According to PBEsol on HSE06 geometries, Cr on Hf's site in HfZrO4 in Pc (polar orthorhombic phase, Hf and Zr in alternate (001) planes, charge -2, spin 2, about C1 symmetry, nucleus: Zr with 7 O at 2.05 to 2.24 Å, 3.39 Å from the atom with the most spin) (remark: hardly checked against measurements for such a metal; the isotropic part is numerically unsure by about 3 MHz; the isotropic part lacks core polarization) has a ⁹¹Zr isotropic hyperfine coupling constant of -1.18 MHz. According to CCSD(T)//ωB97X-D3(BJ), the gas-phase dissociative electron attachment e⁻ + LaEt2(OH) → LaEt2⁻ (rearranged) + OH (remark: not checked against measurements) has a thermochemical threshold E_th(0 K) of 4.58 eV. At the LDA level, antipolar orthorhombic (Pbca) ZrO2 with Y on 3.12% of the cation sites and V on 3.12% of the cation sites (stress-free, one quasi-random Zr30YVO64 cell) (remark: not checked against measurements) shows a relative energy with respect to the ferroelectric Pca2_1 phase of -10.5 meV per formula unit. At the HSE06 level, an aluminum interstitial in monoclinic Ga2O3 (charge +3) shows an on-site spring constant k_min of aluminum in the most compliant direction of 18.5 eV/Å², an Al self-force constant in the principal direction of intermediate stiffness of 22.6 eV/Å² and an on-site IFC of Al (stiffest axis) of 24.3 eV/Å². At the HSE06 on r2SCAN geometries level, an O atom (bonded to 1 In, 1 Ga and 2 Zn; 3.21 Å from the defect) at an O vacancy (charge 0; the missing O was bonded to 1 Ga and 2 Zn; nearest metals Ga at 1.5 Å, Zn at 1.7 Å, Zn at 2.2 Å, Zn at 3.1 Å and Zn at 3.2 Å) in non-crystalline In–Ga–Zn oxide with [In]:[Ga]:[Zn] = 1:1:4 (remark: such values missed their lab check; a learned potential made the glass) shows a ¹⁷O quadrupole coupling C_Q (eQV_zz/h) of -2.07 MHz. According to ωB97M-V/C-PCM//B3LYP-D4, the aqueous cleavage of the Si-N bond of Si(NH2)3-N(SiH3)2 (a cluster model of silicon nitride) by H2O2 (keeping its O-O bond) (3 further explicit waters, etchant at 1 mol/L, associative path) (remark: this method missed its lab check; no saddle was found, so a constrained structure stands in for it) has a ΔG‡ of TS4 (Si–N bond scission) measured from the separated reactants at 25 °C of 69.3 kJ mol⁻¹. According to r2SCAN+rVV10, anatase TiO2 co-doped with 1 Zn and 2 Sb on Ti sites per 16 formula units (lowest arrangement found, stress-free, space group C2) (remark: not checked against measurements) has a shortest lattice parameter of 3.798 Å, an intermediate lattice parameter of 3.798 Å, a max(a, b, c) of 9.643 Å, a volume per f.u. of 34.78 Å3 and a Δr_max from ideal atomic positions of 0.16 Å. At the transition-state theory with Eckart tunneling on PBE0-D3(BJ)//ωB97X-D3(BJ) level, the gas-phase reaction AlCl3 + PH3 → Al(PH2)Cl2 + HCl (remark: the same calculation in ωB97M-V missed its lab check on rates) shows a log₁₀[k_∞(100 °C)/(cm³ molec⁻¹ s⁻¹)] of -22.9, a log₁₀[k_∞(200 °C)/(cm³ molec⁻¹ s⁻¹)] of -20.8, a log₁₀[k_∞(300 °C)/(cm³ molec⁻¹ s⁻¹)] of -19.3 and a log₁₀[k_∞(400 °C)/(cm³ molec⁻¹ s⁻¹)] of -18.3. According to r2SCAN, W segregated to the coincidence interface between Ir(111) and N-terminated wurtzite AlN(000-1) (one solute atom per 0.77 nm², matched at 4:3 surface cells, rotated by 30°, AlN strained by 1% and 1%) (remark: not checked against measurements; an idealized interface, with no sites tried inside the AlN) has a minimum segregation energy over all sites, relative to a substitutional site in bulk Ir (negative if bound) of -0.13 eV. According to rev-vdW-DF2//r2SCAN+rVV10, the reaction SiH2Cl2 → SiH2Cl* + Cl* (dissociative adsorption) on bare Pt(111) surface (1.07 nm² cell) (remark: not checked against measurements; its electronic state is in doubt) has a reaction energy from separated reactants to product of -1.15 eV. At the r2SCAN level, brittle cleavage parallel to the (001) crystallographic plane of BaO3Ti in P4mm, No. 99 (tetragonal perovskite structure, cut between atomic planes 1.97 Å apart, with O outermost on one side and Ba on the other) (remark: in r2SCAN the structure is unstable, or nearly so, even before it's strained) shows an unrelaxed separation energy at an opening displacement of 1.4 Å of 1.530 J/m^2, an unrelaxed separation energy at an opening displacement of 1.9 Å of 1.934 J/m^2, an unrelaxed separation energy at an opening displacement of 2.6 Å of 2.304 J/m^2 and an unrelaxed separation energy at an opening displacement of 3.6 Å of 2.599 J/m^2. At the PBEsol level, the band of the Hf-F stretch of F bonded to Hf and Mo (3 modes per cell) at the reacting site after the step O-H* + MoF6 → O-MoF5* + HF on hydroxylated m-HfO2(-111) with 2.3 terminal and 2.3 bridging OH groups per nm² (1.3 nm² cell) (remark: not checked against measurements; other bonds also changed, which the equation doesn't show; the product may have lower forms; less sure, as it couples to atoms that were held) shows an IR band intensity per simulation cell (electric field along the surface normal) of 12 km/mol. According to binary-encounter-Bethe (BEB) theory on G0W0 levels//ωB97X-D3(BJ), gaseous AsCl2(SH) (name: dichloro(sulfanyl)arsine) (remark: not checked against measurements) has an energy of the electron-impact ionisation cross-section maximum of 64 eV. At the ωB97X-D3(BJ) level, the gas-phase ligand exchange MoH2(EtCp)2 + Zn(C2H5)2 → MoH(C2H5)(EtCp)2 + ZnH(C2H5) shows a ΔS‡ (298 K, 1 bar, singlet path, vs. separated reactants) of -200.0 J/(mol K) and a vibrational zero-point component of Δ‡H on the singlet PES referenced to the separated reactants of -2.2 kJ mol⁻¹. At the PBEsol level, a platinum interstitial in AsGa (neutral) shows a radial distance R of the 3 nearest Ga atoms from Pt of 2.49 Å and a radial distance R of the 3 nearest As atoms from Pt of 2.52 Å. According to r2SCAN+rVV10, a neutral P atom on N's site in clean AlN(0001) (2×2) Al-adatom surface (1.00 nm² cell) (remark: includes a rearrangement of the surface) has a mean length of the P atom's bonds to the host (in the fourth atomic layer) of 2.30 Å. At the PBE0-D3(BJ)//ωB97X-D3(BJ) level, the gas-phase protolysis In(NH2)2F + NH3 → In(NH2)3 + HF shows a ΔH of reaction at 298 K of 60.8 kJ mol⁻¹. According to PBEsol, the band of the Si-H stretch of SiH bonded to three Si (mixed with the antisymmetric Ge-H stretch of GeH3 bonded to Ge; 2 modes per cell) at the reacting site after the step Ge2H6(g) → GeH3* + GeH3* (at two bonded surface atoms (bare Ge and bare Ge)) on Si(110) covered with hydrogen except at the reacting site (1.3 nm² cell) (remark: not checked against measurements; the product may have lower forms; rough, from few k-points) has an in-plane infrared intensity I_x + I_y per cell of 180 km/mol. At the HSE06 level, an O vacancy with added N near the interface of amorphous HfO2 on amorphous In2O3 (2.0 Å into the amorphous HfO2 from interface 1) (remark: one site in one model; the defect moves or rebonds away from this site; this method missed its lab check) shows an a_iso (14N, atom with the most spin, q = +4) of 44.7 MHz. According to r2SCAN+rVV10//rev-vdW-DF2, Al(CH3)2Cl2(ads) → Al(CH3)2Cl(ads) + Cl(ads) on Al-terminated Ni2Al3(10-11) (remark: this method puts whole depositions too far uphill) has a ΔE of reaction with adsorbates at infinite separation of -0.33 eV. At the r2SCAN level, an O atom (bonded to 2 In and 2 Zn; 2.62 Å from the defect) at an O vacancy holding one H (charge -1; as H on metal; the missing O was bonded to 1 In, 2 Ga and 1 Zn; nearest metals Ga at 1.8 Å, In at 1.9 Å, Ga at 2.3 Å, Zn at 2.3 Å and Ga at 3.5 Å) in non-crystalline In–Ga–Zn oxide with [In]:[Ga]:[Zn] = 3:2:1 (remark: not checked against measurements; a learned potential made the glass; metals trap two of the electrons, and in HSE06 such forms are almost never as stable as charge +1; without the cell's charged background, about 0.2 eV higher per unit of positive charge; with the core hole its sign may differ) shows an initial-state chemical shift of the O 1s binding energy from its mean in the defect-free film of -0.62 eV and a defect-induced initial-state shift in the O 1s binding energy of the same atom of -0.19 eV. According to r2SCAN+rVV10//rev-vdW-DF2, the reaction TiI4(g) + SiCl4(g) + 4 H2(g) → TiSi(s) + 4 HCl(g) + 4 HI(g) (remark: this method missed its lab check, putting depositions too far uphill) has an electronic energy of reaction of 6.26 eV, a Gibbs free energy change at 200 °C for gaseous reactants and products each at 1 bar of 4.67 eV, a Gibbs free energy change at 300 °C for gaseous reactants and products each at 1 bar of 4.37 eV and a Gibbs free energy change at 400 °C for gaseous reactants and products each at 1 bar of 4.06 eV. According to PW6B95-D3(BJ)//ωB97X-D3(BJ), the gas-phase adduct of Al(CH3O)(CH3)2 with CH3OH preceding protonolysis to Al(CH3O)2(CH3) and CH4 (singlet) (remark: not checked against measurements) has a ΔH(298 K) relative to separated reactants of -79.9 kJ mol⁻¹. At the r2SCAN+rVV10 level, the reaction SiCl2(g) + CH3* → CH2(SiHCl2)* (insertion in a surface bond) at a surface Si atom on otherwise H-capped (11-20) surface of the 4H polytype of SiC (a neighbouring C bears H, 1.07 nm² cell) (remark: not checked against measurements) shows an initial-state adsorption energy ΔE_ads (negative if energetically favourable) of -0.70 eV and a reaction energy ΔE (separated reactants → product) of -1.92 eV.